First-principles data

| crystal | system | theory | remark | result |
|---|---|---|---|---|
| the reaction Rh(Me-amd)(CO)2* → Rh(CO)2* + Me-amd* on Rh(111) precovered with 5.7 NH per nm² | 1.57 nm² cell, Me-amd: N,N'-dimethylacetamidinate | harmonic transition-state theory on RPBE//rev-vdW-DF2 | the barrier may be too high, as the path starts above the reactants' lowest state; may be too fast, as any rise to the separated fragments isn't counted | log10 of the forward rate constant in s⁻¹ (200 °C) 0.8; log10 of the forward rate constant in s⁻¹ (300 °C) 2.7; log10 of the forward rate constant in s⁻¹ (400 °C) 4.1; log10 of the reaction probability per collision from the gas (300 °C, if the layer doesn't block it) -14.9 |
| CCHCC(O)CH2CH2CC* → CCCH2CH2CO* + CCHC* on Ir(100) | - | harmonic transition-state theory on RPBE//rev-vdW-DF2 | - | log10 of the forward rate constant in s⁻¹ (200 °C) 3.1; log10 of the forward rate constant in s⁻¹ (300 °C) 4.9; log10 of the forward rate constant in s⁻¹ (400 °C) 6.2; log10 of the backward rate constant in s⁻¹ (300 °C, per site at unit coverages) 6.4 |
| reaction Ru(EtCp)(dmpd)* + O* → Ru(CH3C(CH2)CHC(CH2)CH2)(EtCp)* + OH* on Ru(10-15) precovered with 5.9 O per nm² | 1.69 nm² cell, dmpd: 2,4-dimethylpentadienyl | harmonic transition-state theory on rev-vdW-DF2 | this method missed its lab check on clean surfaces' barriers; the layer rearranges into a higher form than its reference, and a lower one may exist; the barrier may be far too high, as the path may not begin at the reactant's lowest pose; the search may have missed a lower arrangement of the layer; may be too fast, as any rise to the separated fragments isn't counted | log10 of the forward rate constant in s⁻¹ (200 °C, per site at unit coverages) -9.9; log10 of the forward rate constant in s⁻¹ (300 °C, per site at unit coverages) -6.1; log10 of the forward rate constant in s⁻¹ (400 °C, per site at unit coverages) -3.4 |